Simulation summary

r²SCAN+rVV10 predicts that Y₆In₂N [Fm3̄m] has an elongation of the equilibrium shape of 1, a flatness of the equilibrium shape of 1, a share of the equilibrium shape on its main form of face of 49 %, a mean surface energy of the equilibrium shape of 1.24 J/m², a formation energy of a 5 nm particle of -0.536 eV per atom and a sphericity of the equilibrium shape of 0.94.
r²SCAN predicts that ScV₂O₄ [I4₁/amd] (remark: with most of the surface rearranged) has an elongation of the equilibrium shape of 1.18, a flatness of the equilibrium shape of 1, a share of the equilibrium shape on its main form of face of 50 %, a mean surface energy of the equilibrium shape of 1.48 J/m², a formation energy of a 5 nm particle of -2.812 eV per atom and a sphericity of the equilibrium shape of 0.91.
r²SCAN predicts that Ti₂V₅W₅Cd₆ [Amm2] has an elongation of the equilibrium shape of 1.01, a flatness of the equilibrium shape of 2.57, a share of the equilibrium shape on its main form of face of 56 %, a mean surface energy of the equilibrium shape of 1.29 J/m², a formation energy of a 5 nm particle of 0.173 eV per atom and a sphericity of the equilibrium shape of 0.78.
r²SCAN+rVV10 predicts that Cu₂SnSeS₂ [Cmc2₁] has an elongation of the equilibrium shape of 1.04, a flatness of the equilibrium shape of 1.01, a share of the equilibrium shape on its main form of face of 22 %, a mean surface energy of the equilibrium shape of 0.50 J/m², a formation energy of a 5 nm particle of -0.307 eV per atom and a sphericity of the equilibrium shape of 0.93.
r²SCAN predicts that Ti₅N₆ [C2/m] has an elongation of the equilibrium shape of 1.01, a flatness of the equilibrium shape of 1.01, a share of the equilibrium shape on its main form of face of 65 %, a mean surface energy of the equilibrium shape of 1.32 J/m², a formation energy of a 5 nm particle of -1.670 eV per atom and a sphericity of the equilibrium shape of 0.82.
r²SCAN+rVV10 gives CsAsSeS₅ [Pnma] an elongation of the equilibrium shape of 1.06, a flatness of the equilibrium shape of 1.13, a mean surface energy of the equilibrium shape of 0.17 J/m² and a formation energy of a 5 nm particle of -0.339 eV per atom.
r²SCAN gives Sr4Sb6O19 [Pn-3] (remark: with most of the surface rearranged) an elongation of the equilibrium shape of 1, a flatness of the equilibrium shape of 1, a mean surface energy of the equilibrium shape of 1.22 J/m², a formation energy of a 5 nm particle of -1.974 eV per atom and a sphericity of the equilibrium shape of 0.97.
r²SCAN gives Sc₆SeS₅ [C2/m] an elongation of the equilibrium shape of 1, a flatness of the equilibrium shape of 1, a share of the equilibrium shape on its main form of face of 67 %, a mean surface energy of the equilibrium shape of 0.61 J/m², a formation energy of a 5 nm particle of -1.954 eV per atom and a sphericity of the equilibrium shape of 0.81.
r²SCAN predicts that SrPbAl₄O₂(BO₃)₄ [R3̄] has an elongation of the equilibrium shape of 1, a flatness of the equilibrium shape of 2.11, a share of the equilibrium shape on its main form of face of 59 %, a mean surface energy of the equilibrium shape of 0.65 J/m², a formation energy of a 5 nm particle of -2.780 eV per atom and a sphericity of the equilibrium shape of 0.78.
r²SCAN gives V₂O(PO₄) [I4₁/amd] an elongation of the equilibrium shape of 1, a flatness of the equilibrium shape of 1.09, a mean surface energy of the equilibrium shape of 1.30 J/m², a formation energy of a 5 nm particle of -2.424 eV per atom and a sphericity of the equilibrium shape of 0.93.
r²SCAN+rVV10 predicts that RbCuSe [Cmcm] has an elongation of the equilibrium shape of 1.6, a flatness of the equilibrium shape of 1.89, a share of the equilibrium shape on its main form of face of 45 %, a mean surface energy of the equilibrium shape of 0.29 J/m², a formation energy of a 5 nm particle of -0.706 eV per atom and a sphericity of the equilibrium shape of 0.78.
r²SCAN+rVV10 gives In₂V₃Cl₈ [C2/m] an elongation of the equilibrium shape of 2.08, a flatness of the equilibrium shape of 2.11, a share of the equilibrium shape on its main form of face of 43 %, a mean surface energy of the equilibrium shape of 0.21 J/m², a formation energy of a 5 nm particle of -1.455 eV per atom and a sphericity of the equilibrium shape of 0.73.
r²SCAN+rVV10 gives Hf2ZrGe3Sb2Te [P4/nmm] an elongation of the equilibrium shape of 1, a flatness of the equilibrium shape of 1.98, a share of the equilibrium shape on its main form of face of 42 %, a mean surface energy of the equilibrium shape of 1.05 J/m², a formation energy of a 5 nm particle of -0.475 eV per atom and a sphericity of the equilibrium shape of 0.87.
r²SCAN gives Cs2Zr27Bi18N18 [C2/m] an elongation of the equilibrium shape of 1.12, a flatness of the equilibrium shape of 4, a share of the equilibrium shape on its main form of face of 67 %, a mean surface energy of the equilibrium shape of 0.26 J/m², a formation energy of a 5 nm particle of -1.122 eV per atom and a sphericity of the equilibrium shape of 0.63.
r²SCAN+rVV10 predicts that SrSn₂P₂ [R3̄m] has an elongation of the equilibrium shape of 1, a flatness of the equilibrium shape of 1.53, a share of the equilibrium shape on its main form of face of 49 %, a mean surface energy of the equilibrium shape of 0.44 J/m², a formation energy of a 5 nm particle of -0.520 eV per atom and a sphericity of the equilibrium shape of 0.84.
r²SCAN predicts that BaPbAl₄O₂(BO₃)₄ [R3̄] has an elongation of the equilibrium shape of 1, a flatness of the equilibrium shape of 2.18, a share of the equilibrium shape on its main form of face of 53 %, a mean surface energy of the equilibrium shape of 0.67 J/m², a formation energy of a 5 nm particle of -2.771 eV per atom and a sphericity of the equilibrium shape of 0.80.
r²SCAN gives cubic La2O3 [Ia-3] an elongation of the equilibrium shape of 1, a flatness of the equilibrium shape of 1, a mean surface energy of the equilibrium shape of 0.75 J/m² and a formation energy of a 5 nm particle of -3.558 eV per atom.
r²SCAN gives La₂W₂O₉ [P1̄] an elongation of the equilibrium shape of 1.07, a flatness of the equilibrium shape of 1.22, a share of the equilibrium shape on its main form of face of 19 %, a mean surface energy of the equilibrium shape of 0.68 J/m², a formation energy of a 5 nm particle of -2.957 eV per atom and a sphericity of the equilibrium shape of 0.91.
r²SCAN predicts that Ca2AuN [Cmcm] has an elongation of the equilibrium shape of 1.08, a flatness of the equilibrium shape of 1.2, a share of the equilibrium shape on its main form of face of 43 %, a mean surface energy of the equilibrium shape of 0.70 J/m², a formation energy of a 5 nm particle of -0.809 eV per atom and a sphericity of the equilibrium shape of 0.87.
r²SCAN predicts that HfTiNbSnB₅ [P6̄m2] has an elongation of the equilibrium shape of 1, a flatness of the equilibrium shape of 4.19, a share of the equilibrium shape on its main form of face of 65 %, a mean surface energy of the equilibrium shape of 1.18 J/m², a formation energy of a 5 nm particle of -0.668 eV per atom and a sphericity of the equilibrium shape of 0.67.
r²SCAN+rVV10 gives Bi₄InTe₇ [P3̄m1] an elongation of the equilibrium shape of 1, a flatness of the equilibrium shape of 2.54, a share of the equilibrium shape on its main form of face of 51 %, a mean surface energy of the equilibrium shape of 0.29 J/m², a formation energy of a 5 nm particle of -0.184 eV per atom and a sphericity of the equilibrium shape of 0.80.
r²SCAN predicts that Zr₄Si₄As₂SeS [P4/nmm] has an elongation of the equilibrium shape of 1, a flatness of the equilibrium shape of 8.87, a share of the equilibrium shape on its main form of face of 82 %, a mean surface energy of the equilibrium shape of 0.38 J/m² and a sphericity of the equilibrium shape of 0.47.
r²SCAN gives LiTi2Ta6Nb10C15S6 [C2/m] an elongation of the equilibrium shape of 1.12, a flatness of the equilibrium shape of 6.35, a share of the equilibrium shape on its main form of face of 78 %, a mean surface energy of the equilibrium shape of 0.61 J/m², a formation energy of a 5 nm particle of -0.776 eV per atom and a sphericity of the equilibrium shape of 0.52.
r²SCAN+rVV10 gives Cs₂GeSe₃ [P2₁/c] an elongation of the equilibrium shape of 1.02, a flatness of the equilibrium shape of 1.4, a share of the equilibrium shape on its main form of face of 32 %, a mean surface energy of the equilibrium shape of 0.22 J/m², a formation energy of a 5 nm particle of -0.968 eV per atom and a sphericity of the equilibrium shape of 0.90.
r²SCAN+U gives double perovskite Sm₂NiMnO₆ an elongation of the equilibrium shape of 1.02, a flatness of the equilibrium shape of 1.06, a share of the equilibrium shape on its main form of face of 34 %, a mean surface energy of the equilibrium shape of 1.56 J/m², a formation energy of a 5 nm particle of -2.695 eV per atom and a sphericity of the equilibrium shape of 0.92.
r²SCAN+rVV10 predicts that Ba₇Hf₄O₁₃(O₂)₂ [C2/c] has an elongation of the equilibrium shape of 1.01 and a flatness of the equilibrium shape of 2.33.
r²SCAN+rVV10 gives Ag₃BiSe₄ [C2/m] (remark: with most of the surface rearranged) an elongation of the equilibrium shape of 1.01, a flatness of the equilibrium shape of 1.05, a share of the equilibrium shape on its main form of face of 17 %, a mean surface energy of the equilibrium shape of 0.56 J/m², a formation energy of a 5 nm particle of -0.091 eV per atom and a sphericity of the equilibrium shape of 0.96.
r²SCAN+rVV10 gives Ca2PbF6 [P-3m1] an elongation of the equilibrium shape of 1.1, a flatness of the equilibrium shape of 1, a share of the equilibrium shape on its main form of face of 70 %, a mean surface energy of the equilibrium shape of 0.47 J/m², a formation energy of a 5 nm particle of -3.640 eV per atom and a sphericity of the equilibrium shape of 0.86.
r²SCAN+U predicts that MnTi₃O₈ [P2/m] has an elongation of the equilibrium shape of 1.65, a flatness of the equilibrium shape of 1.06, a share of the equilibrium shape on its main form of face of 30 %, a mean surface energy of the equilibrium shape of 1.06 J/m², a formation energy of a 5 nm particle of -2.832 eV per atom and a sphericity of the equilibrium shape of 0.87.
r²SCAN predicts that Zr₅Pb₂B₈ [P3̄m1] has an elongation of the equilibrium shape of 1, a flatness of the equilibrium shape of 11.53, a share of the equilibrium shape on its main form of face of 86 %, a mean surface energy of the equilibrium shape of 0.47 J/m² and a sphericity of the equilibrium shape of 0.41.
In experiments on MgAl2O4 (Fd-3m), the mean surface energy is 1.8 J/m² (spinel, surface enthalpy, derived indirectly, oxide melt solution calorimetry). r²SCAN gives magnesium aluminium oxide spinel an elongation of the equilibrium shape of 1, a flatness of the equilibrium shape of 1, a mean surface energy of the equilibrium shape of 1.71 J/m², a formation energy of a 5 nm particle of -3.123 eV per atom and a sphericity of the equilibrium shape of 0.92.
r²SCAN gives Hf₉Hg₅C₈ [P3̄m1] an elongation of the equilibrium shape of 1, a flatness of the equilibrium shape of 6.66, a share of the equilibrium shape on its main form of face of 78 %, a mean surface energy of the equilibrium shape of 0.70 J/m², a formation energy of a 5 nm particle of -0.652 eV per atom and a sphericity of the equilibrium shape of 0.53.